Calculated properties

formula	space group	system	functional	result	measured
Te7S2	C2	temperature: 300, bands: hse06, carriers: holes, doping: 19	strained cells' stresses (r2SCAN+rVV10)	longitudinal modulus M passed to AMSET 32 GPa	-
HfO2	Pbca, No. 61	-	DFT-r2SCAN	mass density 10.09 g/cm^3; decomposition energy (negative if stable) 10 meV atom⁻¹; atomization energy per atom 7.81 eV/atom	HfO2 (monoclinic, P21/c): cohesive energy = 7.81 eV per atom (atomization enthalpy at 298 K, thermochemical cycle); HfO2 (phase not stated): density = 10.2 g/cm³